{"formula": "AlN(10-10), with one NH2 on each top Al and one H on each top N", "case": "band of the symmetric Si-C stretch of CH3 bonded to Si (mixed with the Al-N stretch of NH bonded to Al and Si; Si-N stretch of NH bonded to Al and Si; the lower in wavenumber of 2 such; one mode per cell) at the reacting site after the step N-H* + SiMe3(NMe2) → N-SiMe3* + HNMe2, 0.9 nm² cell", "xc": "rev-vdW-DF2", "remark": "the product may have lower forms", "mean length of the stretching bonds [Å]": 1.890}